Calculated properties

formula, space group, system, method, result, observed
Cs2LiVS4, Fddd, -1.2% uniaxial strain along [010], LDA, calculated bandgap energy 1.44 eV, -
Hf3PtS8, P2/m, -, WC, directionally averaged hole effective mass (harmonic mean) 0.581 m0, -
Ba2NbPbO6, P4/mmm, at 2.5 GPa, PBEsol, a 4.196 Å; unit cell dimension c 8.526 Å; volumetric mass density 7.421 g/cm3; mean NN distance 2.219 Å; average nearest-neighbor distance at the 6-coordinate Nb site 2.037 Å, -
cubic SrZrO3, Pm-3m, -, RPBE, Voigt–Reuss–Hill shear modulus 86.70 GPa; Hill-averaged Young's modulus 215.6 GPa; elastic constant C11 283.7 GPa; elastic constant C12 68.25 GPa; elastic constant C44 74.96 GPa, "SrZrO3 (perovskite, Pnma): Young's modulus 170 GPa"